Simulation summary

- bare Rh(111), surface Rh atom (bonded to 9 Rh, and to N of the adsorbate; 0.1 Å above the adsorbate-free surface's top heavy atom) beside intact adsorbed HNMe2, coverage 1.01 per nm²: r2SCAN ΔSCF on r2SCAN+rVV10 geometries (remark: its lab check passed, but had no case like this) core-level Rh 3d5/2 binding energy (from the Fermi level, calibrated to one measured line) 307.18 eV, core-level Rh 3d5/2 binding-energy shift (relative to the substrate's own line) -0.04 eV, initial-state part of the Rh 3d5/2 shift (relative to the substrate's own line) -0.21 eV, final-state (screening) part of the Rh 3d5/2 shift (relative to the substrate's own line) 0.17 eV
- bare TiN(100), (1-ethyl-1,4-cyclohexadiene)(ethylbenzene)ruthenium adsorbed on a full inhibitor layer of butanal (bound by butanal → C4H7O* + ½ H2; 5.6 per nm²), less one molecule per cell,, 1.78 nm² cell, gas at 10 Pa: transition-state theory on r2SCAN+rVV10 (remark: not checked against measurements; with estimated vibrations) log10 of the equilibrium fractional coverage by the intact molecule, ignoring reactions (250 °C) -8.8
- AlAs, Cr interstitial (Crᵢ): DD-RSH-CAM (remark: a lower state may be missing; a charge may not be stable; a further charge may be stable; this method missed its lab check) highest stable charge 2 e
- 6-atom Ta cluster on clean beta-phase Mo₂N(001), lowest form found, unreacted with the surface: RPBE (remark: the same calculation in r2SCAN+rVV10 missed its lab check; a larger cell may hold a lower, longer shape; rests on an intact structure that is metastable against reacting with the surface) binding energy per atom against isolated adatoms (positive if bound) 0.91 eV, energy to detach one atom as an isolated adatom 1.18 eV, energy per atom relative to the bulk metal 1.17 eV, binding energy per atom against free atoms (positive if bound) 6.31 eV, energy to split into adsorbed clusters of 4 and 2 atoms 1.71 eV, energy to split into adsorbed clusters of 3 and 3 atoms 2.32 eV
- reaction 1/2 [RuCl2(CO)3]2(g) + 1/3 B2H6(g) → Ru(s) + 2/3 BCl3(g) + 3 CO(g) + H2(g): CCSD(T) with measured sublimation enthalpies reaction enthalpy at 298 K 1.14 eV
- fluorinated monoclinic ZrO2(-111), with 18.0 F per nm², ligand transfer F* + TiCl4 → Cl* + TiFCl3, which hands Cl to a top Zr atom (originally bonded to 5 F and 3 O), 1.33 nm² cell: HSE06-D3(BJ)//r2SCAN+rVV10 (remark: not checked against measurements; other bonds change too; the product has a lower form; the starting site has a lower form; the surface is metastable, as it has a lower form) reaction energy (from the separated reactants to the separated products) 0.90 eV, desorption energy of the gaseous product 1.55 eV
- polar orthorhombic Pca2₁ HfO₂ with Sr on an Hf site paired with a vacant O site at the 180° domain wall on (010), with the tetragonal pattern kept and the polar layers in register, charge 0, defect at (0, 0, 0) and (0.25, -0.25, 0.25) of the non-polar parent's cell, 3-fold O site, one defect per 53 Å² of wall: PBEsol on r2SCAN+rVV10 geometries (remark: not checked against measurements; the defect partly reverses its neighbours; the defect changes its form as the wall passes) size of its energy difference between the two domains 0.878 eV
- Al(CH3)Cl adsorbed on Co(0001): rev-vdW-DF2 (remark: some starts fell apart, so it may be short-lived) shortest bond from adsorbate Al to surface Co 2.44 Å, shortest bond from adsorbate Cl to surface Co 2.41 Å, Al-C bond length within the adsorbate 1.95 Å, C-H bond length within the adsorbate 1.10 Å, Al-Cl bond length within the adsorbate 2.30 Å
- clean Cu(111), tetrakis(dimethylamido)zirconium adsorbed on a full inhibitor layer of acetylacetone (enol) (bound by Hacac → C5H7O2* + ½ H2; 2.7 per nm²), less one molecule per cell,, 1.48 nm² cell, gas at 10 Pa: transition-state theory on rev-vdW-DF2//r2SCAN+rVV10 (remark: not checked against measurements; the inhibitors move aside, over an unknown barrier; with estimated vibrations) log10 of the equilibrium fractional coverage by the intact molecule, ignoring reactions (250 °C) -13.6
- amorphous Al₂O₃ surface bearing 7.2 OH groups per nm², reaction O-H* + MoO2Cl2 → O-MoO2Cl* + HCl at a full inhibitor layer of butylamine (bound by BuNH2 + OH* → C4H10N* + H2O; 3.6 per nm²), 1.11 nm² cell, gas at 10 Pa: transition-state theory on rev-vdW-DF2//r2SCAN+rVV10 (remark: not checked against measurements; an unconfirmed saddle; one patch of a glass that a learned potential made; the slab has a lower form; with estimated vibrations) Arrhenius activation energy of the reaction from the adsorbed state (400 °C) 0.66 eV, log10 of the rate constant of the reaction from the adsorbed state in s⁻¹ (400 °C) 8.3, log10 of the reverse rate constant in s⁻¹ (400 °C) 12.0, log10 of the reaction probability per collision (400 °C) -3.8
- an O vacancy near the interface of HfO2/SiO2 on Si0.75Ge0.25(001) strained to Si, 2.6 Å into the amorphous SiO2 from interface 1, the upper (001) face of Si0.75Ge0.25 against SiO2, total charge 0, reaction: among the atoms of Si-Si + H2, a step that breaks H-H and forms Hf-O, Si-H and Si-H: HSE06 + transition-state theory with a kT/h prefactor (remark: one path at one site in one model; a more direct path may be much lower; not checked against measurements) log10 of the zero-point-corrected reverse rate per second (at 125 °C) -35.6, log10 of the zero-point-corrected reverse rate per second (at 400 °C) -15.6
- bare amorphous InGaZnO4, reaction AlMe2* → AlMe* + Me* (further dissociation; following AlMe3 → AlMe2* + Me*; the grafted Al is bonded to two O of the surface), 1.16 nm² cell: r2SCAN+rVV10 (remark: one patch of a glass that a learned potential made) zero-point correction to the activation barrier -0.03 eV, zero-point correction to the reaction energy 0.00 eV
- Mn + Ru system (two neutral atoms in free space), lowest electronic state found, relative to the separate atoms: scalar-relativistic CCSD(T) (remark: not checked against measurements; less sure, as one determinant describes the pair poorly) interaction energy (0.6 Å apart) 988.1 eV, interaction energy (1.4 Å apart) 10.45 eV, interaction energy (1.5 Å apart) 5.419 eV
- a shorted capacitor of polar (Pca21) Hf0.5Zr0.5O2 (001) between Mo(110) electrodes, 8 cation planes thick, ordered alloy, bcc Mo strained to fit the film, abrupt single-domain model, polarization counted from cubic fluorite, with Ti in place of all the outermost cations at its top interface: PBEsol on r2SCAN+rVV10 geometries (remark: not checked against measurements; such voltages were far off in lab checks, mostly with the wrong sign) built-in voltage (top electron barrier minus bottom, at zero displacement field) 0.00 V
- wurtzite GaN with Y on 50% of the cation sites, stress-free, one quasi-random Ga24Y24N48 cell, uniform polarization reversal through the layered hexagonal structure: r2SCAN (remark: not checked against measurements) switching barrier 149.4 meV per formula unit, energy of the reversed state relative to the start, with the dopants left in place 12.8 meV per formula unit
- alpha-quartz SiO₂, C–O complex (C_Si–Oᵢ), charge 0, atom: C with 4 O at 1.38 to 1.41 Å, part of the defect: PBEsol ΔSCF on r2SCAN geometries (remark: such values missed their lab check) core-level C 1s binding-energy shift (relative to C on Si's site at charge 0) -0.51 eV